At the r2SCAN+rVV10 level, Br6 Cs2 Np1 (Fm-3m, No. 225) shows a density of 4.94 g/cm³, an energy above competing phases of -128 meV/atom and a cohesive energy of 3.65 eV/atom.